As measured, AgInS2 (chalcopyrite, I-42d) has a density of 4.97 g/cm³. When AgInS2 (P-4m2) is calculated with r²SCAN+rVV10, the ρ is 4.92 g/cm3 and the cohesive energy (E_coh) is 3.54 eV per atom.
When CaGd2O3 (I4/mmm) is calculated with r2SCAN, the V/N is 14.3 Å^3/atom.
When Al8Mo11ReN24 (C2) is calculated with r2SCAN, the formation energy is -0.91 eV per atom.
We ran the study of doping limits (r²SCAN+rVV10, against HSE06's band edges) on Bi2GeTe4 (R-3m) and found that its n-type doping limit (E_CBM − E_F) is 0.59 eV, its VBM-referenced Fermi energy at the hole-doping limit is 0.39 eV and its max(n-type doping limit below CBM, p-type doping limit above VBM) is 0.59 eV.
We ran r²SCAN+rVV10 on Ag2HgSnSe3S (Cm) and found that its formation energy is -0.27 eV per atom.
When LaTaN2 (R-3m) is calculated with r2SCAN, the ρ is 10.75 g/cm3, the cohesive energy (E_coh) is 6.76 eV per atom and the electronic DOS g(E_F) is 0.36 per eV per atom.
When Cs3LuH6 (P-1) is calculated with HSE06, the V/N is 24.4 Å^3/atom.
When Ni6RuZn(001) surface (I41/amd) is calculated with r2SCAN, the surface formation energy is 2.38 J m⁻².
When Nd8V7SiO32 (Pmm2) is calculated with HSE06 (remark: 4f levels left out), the theoretical VBM–CBM gap is 1.02 eV.
We ran HSE06 on Na2VCl6 (R-3) and found that its theoretical VBM–CBM gap is 2.39 eV.
We ran r²SCAN+rVV10 on Rh2Sn3S3(0001) surface (R-3) and found that its surface formation energy is 1.19 J m⁻².
We ran r²SCAN+rVV10 on (COS)2(CO2)9 (P-1) and found that its incompressibility is 9 GPa.
We ran r2SCAN on Dy3NiPd (C2/m) and found that its V/N is 23.1 Å^3/atom.
We ran r2SCAN on Y2Po3 (R-3m) and found that its incompressibility is 19 GPa.
We ran r²SCAN+rVV10 on SrLa4O2N3 (R-3m) and found that its formation energy is -2.23 eV per atom.
We ran r2SCAN on NiCrO4 (Cmcm) and found that its incompressibility is 88 GPa.